Simulation summary

With r2SCAN, we obtain for the (100) Fe2GeAs surface [P21/c, no. 14] a surface energy γ of 1.05 J/m².